According to rev-vdW-DF2, ordered SnS$_{1.2}$Te$_{0.8}$ (P3m1) (-0.8% equibiaxial strain in (0001)) (remark: doubtful) has a strain energy per atom of 1.109 meV per atom. At the rigid-ion Morse (force field) level, ZnO (P3m1) (-1.2% uniaxial strain along [11-20]) shows a strain energy per atom of 0.572 meV per atom and a uniaxial normal stress (compression negative) of -1.318 GPa. According to MACE-MPA-0 (machine-learned potential), KLaSn$_2$O$_6$ (P4/mmm) (+2.4% uniaxial deformation along [100], cell otherwise fixed) has a strain energy per atom of 6.118 meV per atom and a uniaxial normal stress (compression negative) of 5.663 GPa. According to PET-MAD-S 1.6 (machine-learned potential), Ru$_2$TaVO$_8$ (Imm2) (+2.4% equibiaxial strain in (010)) has a strain energy per atom of 19.95 meV per atom and a ⟨σ$_∥$⟩ (tension positive) of 11.69 GPa. According to DFT (PBEsol), UCo$_2$Ni$_2$Sn (Imm2) (+1.2% equibiaxial strain in (100)) has a strain energy per atom of 2.999 meV per atom and a ⟨σ$_∥$⟩ (tension positive) of 2.909 GPa. According to r2SCAN meta-GGA, FrAgSnCl$_2$F$_4$ (C2) (+1.6% equibiaxial strain in (001)) has a strain energy per atom of 1.190 meV per atom and a ⟨σ$_∥$⟩ (tension positive) of 0.469 GPa. At the rigid-ion Morse (force field) level, kyanite (Al2SiO5) (P-1) (+2% biaxial strain in the (001) plane, other dimensions held) (remark: doubtful: a label or description may not fit the structure that was computed) shows a strain energy per atom of 9.887 meV per atom and a ⟨σ$_∥$⟩ (tension positive) of 8.261 GPa. At the DFT-LDA level, WO3 (Pm-3m) (+3% shear strain between [110] and [001]) shows a strain energy per atom of 2.626 meV per atom and a tangential stress of 2.063 GPa.